Within DFT (r2SCAN), a Zn atom (bonded to 4 O; 3.65 Å from the defect) at an O vacancy (charge 0; the missing O was bonded to 1 In and 3 Zn; nearest metals Zn at 1.7 Å, Zn at 1.9 Å, In at 2.2 Å, Zn at 2.4 Å and Zn at 3.1 Å) in In-Zn-O in the amorphous phase (In:Zn at. ratio 1:3) (remark: not checked against measurements; a learned potential made the glass; it may ionize in a larger cell; with the core hole its sign may differ) is found to have a ΔE<sub>B</sub>(Zn 1s, initial state) with respect to the pristine-film Zn average of 0.16 eV and an initial-state ΔBE(Zn 1s) vs. the same atom without the defect of 0.07 eV.
Within DFT-LDA, antipolar orthorhombic (Pbca) Hf0.5Zr0.5O2 with Ca on 3.12% of the cation sites and compensating vacancies on 1.56% of the O sites (clamped to the polar phase's (001) plane at +1% biaxial strain, in its own lowest orientation, one quasi-random Zr16Hf15CaO63 cell) (remark: not checked against measurements) is found to have a minimum pseudocubic lattice parameter of 4.942 Å, a median of the three pseudocubic lattice parameters of 5.051 Å and a longest pseudocubic lattice constant of 5.251 Å.
the aqueous species TeO(HO<sub>2</sub>)(OH)<sub>4</sub>⁻ (octahedral, singlet, ligand bound by 1 O, protonated at O; ligand, in any protonation state: peroxide) was studied in ωB97M-V/SMD//B3LYP-D4 with no outer waters, where its HOMO eigenvalue equals -10.205 eV, its LUMO level (possibly a diffuse orbital) equals -0.131 eV, its implicit solvation energy equals -333.8 kJ mol⁻¹ and its electric dipole moment with respect to the center of mass equals 11.29 D.
An O atom (neighbours In at 2.11 Å (which has 5 O), In at 2.16 Å (5 O), In at 2.25 Å (5 O), In at 2.37 Å (5 O); 2.83 Å from the defect) at an O vacancy holding one H (charge +1; as H on metal; the missing O was bonded to 4 In; nearest metals In at 2.1 Å, In at 2.2 Å, In at 2.3 Å, In at 3.0 Å and Ga at 3.3 Å) in In-Ga-O in the amorphous phase (In:Ga at. ratio 3:1) was studied in DFT (r2SCAN) (remark: not checked against measurements; a learned potential made the glass; without the cell's charged background, about 0.2 eV higher per unit of positive charge; with the core hole its sign may differ), where its ΔE<sub>B</sub>(O 1s, initial state) with respect to the pristine-film O average equals 0.22 eV and its initial-state ΔBE(O 1s) vs. the same atom without the defect equals 0.37 eV.